Computed values

According to PBEsol, barium copper palladium silicide (Ba4CuPdSi6) in Fmm2 has an electronic DOS in a window of about ±0.4 eV centered on the Fermi energy of 0.485 states/eV per atom, a Hill-averaged shear modulus G_H of 34.48 GPa, a VRH-averaged elastic modulus E of 87.15 GPa, a Poisson's ratio (Voigt–Reuss–Hill average) of 0.264, a polycrystalline longitudinal sound velocity of 4.638 km s⁻¹ and a transverse wave speed c_T in a polycrystalline solid of 2.627 km s⁻¹. At the LDA level, a sheet of SnS2 shows an E_vac − E_VBM of 6.88 eV. At the PET-OMat-S (machine-learned potential) level, hafnium zirconium palladium antimonide (Hf3Zr3PdSb2) in P-62m shows a lowest ω_opt(Γ) (< 0 if imaginary) of 83.59 cm⁻¹. At the LDA level, pyrochlore Sc2Si2O7 shows a direction-averaged hole mass m_h (harmonic mean) of 1.395 mₑ. According to SOGGA, CaAgSn2 intermetallic in P4/nmm has an atomic volume of 23.5 Å³/atom. At the RPA@r2SCAN level, ZnAl2SiN4 in I-42m (remark: doubtful: it includes the strain energy of another functional's geometry) shows an enthalpy of formation of -1.26 eV/atom. At the LDA level, FeKO6Br in P312 (at 5 GPa) shows a maximum local spin moment of 1.608 Bohr magnetons. According to BEEF-vdW, Cs2CuAuC4 in P4/mmm (remark: doubtful) has a direction-averaged hole mass m_h (harmonic mean) of 0.955 mₑ.